Crystal	Symmetry	Theory	Absorption cross section per unit volume of a small sphere in water from 400 to 700 nm [μm²/μm³]	Absorption cross section per unit volume of a small sphere in water from 700 to 1350 nm [μm²/μm³]
orthorhombic Ag5 Ga1 Sc6	Cmmm, #65	DFT (r2SCAN)	24	10
monoclinic Ru1 Si2 Zr2	C2/m, #12	DFT (r2SCAN)	12	5.2
WMoRhPt	Pmmm	DFT (r2SCAN)	8.3	3.3
tetragonal Co1 Pd2	I4/mmm, #139	DFT (r2SCAN)	15	3.6
tetragonal Ag4 Sc1 Y3	P4/mmm, #123	DFT (r2SCAN)	32	7.9
tetragonal Ge1 Ir4 La2 Sb3	P-4m2, #115	DFT (r2SCAN)	15	6.9
tetragonal Ir2 Sc3 Zn1	P4/mmm, #123	DFT (r2SCAN)	21	4.6
Sc4Pd2AgGa	R-3m	DFT (r2SCAN)	24	10
tetragonal Ag1 Ba2 Pt3 Si4	P-4m2, #115	DFT (r2SCAN)	29	5.8
tetragonal Al1 La2 Ni4 P3	P-4m2, #115	DFT (r2SCAN)	16	8.3
Sc2TiPd9	P4/mmm	DFT (r2SCAN)	8.4	2.2
CaAu8	I4/mmm	DFT (r2SCAN)	32	2.5